Computed values

* the bcc Mo(001) / 4 atomic planes of rock-salt TiN(001) / bcc Mo(001) junction, listed from the bottom up, strained by up to 2.6%, close-packed rows parallel: GGA-PBEsol (remark: the same calculation in r2SCAN missed its lab check; an idealized interface) work of adhesion per unit area of the upper Mo to the TiN 5.06 J/m^2